DFT results

| crystal | symmetry | system | method | E_form [eV] |
|---|---|---|---|---|
| La4Au2Bi | I-42d | neutral Bi vacancy, Bi-rich | r2SCAN+rVV10 | 3.07 |